r2SCAN+rVV10 gives GeBrCl in Pnma, orthorhombic a density ρ of 3.91 g/cc, an energy relative to competing phases of 31 meV/atom and a cohesion energy of 3.02 eV/atom.